BaMgCdAs2 (P3m1)
functional: r2SCAN+rVV10
in-plane (ab) electron effective mass: 0.11 m_e
me* along c: 0.17 m_e

PuKP2S7 (P21/c, no. 14)
functional: r2SCAN
bulk modulus B0: 23 GPa